Compound  Space group  Theory  Result
GdCrI6  C2  r²SCAN+U+rVV10  intralayer electron effective mass 3.3 m0; DOS effective mass md* of the conduction band 2.4 m0; Nc at 300 K 9.2e+19 cm⁻³; gap to the next-higher conduction band in the same spin channel 0.10 eV; separation between the spin-up and spin-down conduction band minima 1.20 eV; hole effective mass mp* 1.6 m0
CuSiO3  Pmma  r²SCAN+rVV10  intralayer electron effective mass 7.8 m0; DOS effective mass md* of the conduction band 9.8 m0; Nc at 300 K 7.7e+20 cm⁻³; gap to the next-higher conduction band in the same spin channel 0.00 eV; hole effective mass mp* 8.8 m0; mh* (∥ layers) 6.1 m0
ScOBr  Pmmn  r²SCAN+rVV10  intralayer electron effective mass 1.2 m0; DOS effective mass md* of the conduction band 3.4 m0; Nc at 300 K 1.6e+20 cm⁻³; splitting between the lowest and second-lowest conduction bands 0.28 eV; hole effective mass mp* 1.7 m0; mh* (∥ layers) 1.1 m0
GdPSe2S2  P-1  r²SCAN+rVV10  intralayer electron effective mass 0.94 m0; DOS effective mass md* of the conduction band 2.0 m0; Nc at 300 K 6.8e+19 cm⁻³; gap to the next-higher conduction band in the same spin channel 0.22 eV; hole effective mass mp* 1.5 m0; mh* (∥ layers) 1.4 m0
WNCl3  P-1  r²SCAN+rVV10  intralayer electron effective mass 5.7 m0; DOS effective mass md* of the conduction band 11 m0; Nc at 300 K 8.9e+20 cm⁻³; splitting between the lowest and second-lowest conduction bands 0.01 eV; hole effective mass mp* 2.6 m0; mh* (∥ layers) 1.8 m0
Zn2P2Se6  C2/m  r²SCAN+rVV10  intralayer electron effective mass 0.16 m0; DOS effective mass md* of the conduction band 0.24 m0; Nc at 300 K 2.9e+18 cm⁻³; splitting between the lowest and second-lowest conduction bands 0.86 eV; hole effective mass mp* 0.61 m0; mh* (∥ layers) 0.43 m0
Al2Se3  P21/c  r²SCAN+rVV10  intralayer electron effective mass 0.44 m0; DOS effective mass md* of the conduction band 1.2 m0; Nc at 300 K 3.5e+19 cm⁻³; splitting between the lowest and second-lowest conduction bands 0.00 eV; hole effective mass mp* 3.3 m0; mh* (∥ layers) 2.3 m0
IrO(Se2O5)(SeO3)  Cc  r²SCAN+rVV10  intralayer electron effective mass 7.3 m0; DOS effective mass md* of the conduction band 5.3 m0; Nc at 300 K 3.1e+20 cm⁻³; gap to the next-higher conduction band in the same spin channel 0.00 eV; separation between the spin-up and spin-down conduction band minima 0.51 eV; hole effective mass mp* 5.0 m0
SbBO3  P-1  r²SCAN+rVV10  intralayer electron effective mass 1.1 m0; DOS effective mass md* of the conduction band 1.8 m0; Nc at 300 K 6.2e+19 cm⁻³; splitting between the lowest and second-lowest conduction bands 0.52 eV; hole effective mass mp* 0.92 m0; mh* (∥ layers) 0.83 m0
AgS2Cl  C2/m  r²SCAN+rVV10  intralayer electron effective mass 0.34 m0; DOS effective mass md* of the conduction band 0.79 m0; Nc at 300 K 1.8e+19 cm⁻³; splitting between the lowest and second-lowest conduction bands 0.72 eV; hole effective mass mp* 0.40 m0; mh* (∥ layers) 0.55 m0
TiOS  P21/m  r²SCAN+rVV10  intralayer electron effective mass 1.5 m0; DOS effective mass md* of the conduction band 5.1 m0; Nc at 300 K 2.9e+20 cm⁻³; splitting between the lowest and second-lowest conduction bands 0.23 eV; hole effective mass mp* 0.46 m0; mh* (∥ layers) 0.31 m0
AgC3O2N4H3  P-1  r²SCAN+rVV10  intralayer electron effective mass 3.0 m0; DOS effective mass md* of the conduction band 3.5 m0; Nc at 300 K 1.7e+20 cm⁻³; splitting between the lowest and second-lowest conduction bands 0.26 eV; hole effective mass mp* 16 m0; mh* (∥ layers) 12 m0
ordered Hf0.5Ti0.5S2  P2/m  r²SCAN+rVV10  intralayer electron effective mass 0.59 m0; DOS effective mass md* of the conduction band 1.5 m0; Nc at 300 K 4.7e+19 cm⁻³; splitting between the lowest and second-lowest conduction bands 0.09 eV; hole effective mass mp* 0.65 m0; mh* (∥ layers) 2.0 m0
TlCu2SnBr8  P-1  r²SCAN+rVV10  intralayer electron effective mass 4.8 m0; DOS effective mass md* of the conduction band 5.0 m0; Nc at 300 K 2.8e+20 cm⁻³; gap to the next-higher conduction band in the same spin channel 0.91 eV; hole effective mass mp* 6.6 m0; mh* (∥ layers) 6.3 m0
KOH·4H2O  P21/c  r²SCAN+rVV10  intralayer electron effective mass 0.52 m0; DOS effective mass md* of the conduction band 0.52 m0; Nc at 300 K 9.4e+18 cm⁻³; splitting between the lowest and second-lowest conduction bands 1.35 eV; hole effective mass mp* 20 m0; mh* (∥ layers) 14 m0
Mn3Sb2O4I4  Cmce  r²SCAN+U+rVV10  intralayer electron effective mass 1.3 m0; DOS effective mass md* of the conduction band 3.3 m0; Nc at 300 K 1.5e+20 cm⁻³; gap to the next-higher conduction band in the same spin channel 0.01 eV; hole effective mass mp* 3.3 m0; mh* (∥ layers) 2.2 m0
ZrGeTeSe3  Cmc21  r²SCAN+rVV10  intralayer electron effective mass 0.45 m0; DOS effective mass md* of the conduction band 0.98 m0; Nc at 300 K 2.4e+19 cm⁻³; splitting between the lowest and second-lowest conduction bands 0.00 eV; hole effective mass mp* 0.50 m0; mh* (∥ layers) 0.38 m0
SmPSe4  P-1  r²SCAN+rVV10  intralayer electron effective mass 0.65 m0; DOS effective mass md* of the conduction band 1.4 m0; Nc at 300 K 4.1e+19 cm⁻³; splitting between the lowest and second-lowest conduction bands 0.43 eV; hole effective mass mp* 1.7 m0; mh* (∥ layers) 1.7 m0
GaCrSe3  Cmc21  r²SCAN+rVV10  intralayer electron effective mass 5.5 m0; DOS effective mass md* of the conduction band 8.3 m0; Nc at 300 K 6e+20 cm⁻³; gap to the next-higher conduction band in the same spin channel 0.15 eV; hole effective mass mp* 0.80 m0; mh* (∥ layers) 1.4 m0
SrGeI4  C2/m  r²SCAN+rVV10  intralayer electron effective mass 0.34 m0; DOS effective mass md* of the conduction band 0.59 m0; Nc at 300 K 1.1e+19 cm⁻³; splitting between the lowest and second-lowest conduction bands 0.68 eV; hole effective mass mp* 1.2 m0; mh* (∥ layers) 1.0 m0
AgBSe2  P-1  r²SCAN+rVV10  intralayer electron effective mass 0.31 m0; DOS effective mass md* of the conduction band 0.50 m0; Nc at 300 K 9e+18 cm⁻³; splitting between the lowest and second-lowest conduction bands 1.21 eV; hole effective mass mp* 0.70 m0; mh* (∥ layers) 0.99 m0
AuRhCl4  C2/c  r²SCAN+rVV10  intralayer electron effective mass 4.7 m0; DOS effective mass md* of the conduction band 9.3 m0; Nc at 300 K 7.1e+20 cm⁻³; splitting between the lowest and second-lowest conduction bands 0.00 eV; hole effective mass mp* 6.0 m0; mh* (∥ layers) 4.3 m0
C12H10Cu3N36O2  P-1  r²SCAN+rVV10  intralayer electron effective mass 3.8 m0; DOS effective mass md* of the conduction band 5.5 m0; Nc at 300 K 3.2e+20 cm⁻³; gap to the next-higher conduction band in the same spin channel 0.01 eV; separation between the spin-up and spin-down conduction band minima 0.47 eV; hole DOS effective mass 10 m0
C8H8CuN4NaO2Se4  P21/c  r²SCAN+rVV10  intralayer electron effective mass 18 m0; DOS effective mass md* of the conduction band 10 m0; Nc at 300 K 8.4e+20 cm⁻³; splitting between the lowest and second-lowest conduction bands 0.00 eV; hole effective mass mp* 1.7 m0; mh* (∥ layers) 1.9 m0